With vdW-DF-C09, we obtain for AlCu<sub>2</sub>O<sub>4</sub>Sc (P-3m1) (remark: doubtful: it includes the strain energy of another functional's geometry) a formation energy of -2.34 eV atom⁻¹.
With DFT (r2SCAN), we obtain for omega-Ta (P6/mmm) a lowest optical-branch frequency at the BZ center (negative for an imaginary mode) of -99.83 1/cm.
Calculations on MgSSeZn (Pmm2) with DFT (PBE) yield a static relative permittivity of 8.5.
Calculations on a sheet of Hf2SnS3Se3 with DFT (LDA) yield a computed direct band gap of 1.013 eV.
With DFT (PBE), we obtain for an atomically thin sheet of ordered WS<sub>1.5</sub>Se<sub>0.5</sub> (uniaxial strain of +3% parallel to the shortest primitive vector, no Poisson relaxation) a computed direct band gap of 1.732 eV.
Calculations on Al<sub>4</sub>As<sub>2</sub>PSb (I-42m) with GFN1-xTB (tight binding) yield a lowest optical-branch frequency at the BZ center (negative for an imaginary mode) of 43.52 1/cm.
With MACE-MPA-0 (machine-learned potential), we obtain for HgMoNSb (P3m1) a lowest optical-branch frequency at the BZ center (negative for an imaginary mode) of 48.18 1/cm.
With DFT (LDA), we obtain for C<sub>8</sub>Si<sub>5</sub>Zr<sub>3</sub> (P3m1) (+2% [0001] uniaxial strain) a reciprocal of the direction-averaged inverse hole effective mass of 0.342 mₑ.
With HSEsol, we obtain for F<sub>4</sub>Sn (I4/mmm) a computed direct band gap of 5.283 eV.
Calculations on CuFeO<sub>4</sub>Pt<sub>2</sub> (C2/m) (+3% (010) biaxial strain) with DFT (PBE) yield a magnetization M of 0.16 Bohr magnetons per atom.
With PBE+D3(BJ), we obtain for orthorhombic GeN<sub>2</sub>Zn (strained +1.5% in shear between [001] and [010]) a reciprocal of the direction-averaged inverse hole effective mass of 0.462 mₑ, a total energy per atom referenced to zero strain of 0.612 meV/atom and a τ<sub>shear</sub> of 1.201 GPa.
Calculations on rutile HfO2 (P42/mnm) with hybrid DFT (HSE06) yield a computed energy band gap of 5.63 eV. When HfO2 (phase not stated) is measured, the band gap is 5.8 eV (approximate value).